compound & space group & expt. & theory & r2SCAN electronic dielectric constant \\
\hline
tetragonal BPS4 & #112 & - & r²SCAN & 4.77 \\
monoclinic ZnAl2Se4 & #12 & - & r²SCAN & 7.96 \\
monoclinic Ca3N2 & #12 & - & r²SCAN & 6.24 \\
B3NO6 & C2 & - & r²SCAN & 1.68 \\
NaNbO3 & Cmcm & - & r²SCAN & 4.71 \\
monoclinic SrO2 & #5 & - & r²SCAN & 4.11 \\
NH4CdCl3-type SrHfSe3 & - & - & r²SCAN & 7.54 \\
MgS & P63/m & MgS (rock-salt, Fm-3m): electronic permittivity 5.11 & r²SCAN & 3.70 \\